With r2SCAN, we obtain for tetragonal rhodium palladium arsenide RhPdAs (P4/nmm, tetragonal) a magnetization M of 0.00 μB per atom.

With r2SCAN+rVV10, we obtain for hexagonal cesium rubidium scandium chloride CsRbSc₂Cl₆ (P6₃/mmc, hexagonal) a magnetization M of 0.00 μB per atom.

Calculations on HfTa2O4N2 (C2/c) with PBE yield a magnetization M of 0.00 μB per atom.

With r2SCAN+rVV10, we obtain for trigonal Ca2 Cl4 Ge1 I1 (P-3m1, trigonal) a magnetization M of 0.00 μB per atom.

With r2SCAN, we obtain for hexagonal HfIrBe intermetallic (P-62m, hexagonal) a magnetization M of 0.00 μB per atom.

With HSE06, we obtain for rhombohedral lanthanum bismuth aluminum oxide LaBiAl₂O₆ (R3, rhombohedral) a magnetization M of 0.00 μB per atom.

Calculations on orthorhombic lithium manganese oxide Li₂MnO₂ (Immm, orthorhombic) with HSE06 yield a magnetization M of 0.00 μB per atom.

Calculations on CaEuS2 (R-3m) with r2SCAN+rVV10 (remark: the magnetic order is undecided) yield a magnetization M of 1.75 μB per atom.